Calculated properties

compound  space group  case  method  remark  result
Ir₂In₃(0001) surface  P3̄m1  11.0 Å thick film  r²SCAN+SOC  -  work function 4.5 eV
Ir2PtGe4  C2/m  (001) surface, 5.6 Å film  SOGGA  -  work function 4.5 eV
Ca₂Pt₄AuSn₃  P4̄m2  neutral calcium-on-tin antisite (Ca_Sn) (5-fold site), 30 atoms per supercell  MS-B86bl  -  density of states within about 0.4 eV of the Fermi level 0.403 states/eV per atom
UCrO4  P21/c  (001) surface, 8.0 Å film  GGA-PBEsol  -  net moment 0.7 μB per atom
In₂AsPS₄Se₄  C2  -  r²SCAN  -  lattice constant a 8.364 Å; lattice constant b 9.402 Å; lattice constant c 5.843 Å; density 3.910 g/cm³; mean distance to the nearest neighbour 2.231 Å; mean distance from P to its 4 nearest neighbours 2.129 Å
Y₂O₂BrI  P4mm  selenium substituting for bromine (Se_Br), 1 out of 4  r²SCAN+D3(BJ)  -  lattice constant a 3.888 Å; lattice constant c 8.625 Å; mean distance from the doped site to its 8 nearest neighbours 3.173 Å; change in volume per atom -1.020 %
CdZn₃S₃Te(010) surface  Cm  5.9 Å thick film  HSE  -  mean distance to the nearest neighbour 2.363 Å; distance between the film's outermost nuclei 4.964 Å; shortest distance between two atoms 2.277 Å
In₃BAs₂Sb₂(010) surface  Cm  10.5 Å thick film  HSE  -  calculated band gap 1.2 eV
InAl₂NP₂  Imm2  tin substituting for indium (Sn_In), 1 out of 5  rVV10  doubtful  net spin moment of the cell 0.412 μB; largest spin moment on one atom 0.067 μB
H₂V₂O₅(100) surface  C2/m  6.0 Å thick film  r²SCAN  -  net moment 0.2 μB per atom
Fe₂Zr₃Si₄  -  film, in (010) orientation,, ≈8-Å-thick layer, indices in the ordered crystal's lattice basis  r²SCAN  -  net moment 0.4 μB per atom
NbV₃O₈  Cm  -  r²SCAN  -  density of states within about 0.4 eV of the Fermi level 0.255 states/eV per atom; spin polarisation near the Fermi level 99.96 %; largest spin moment on one atom 1.325 μB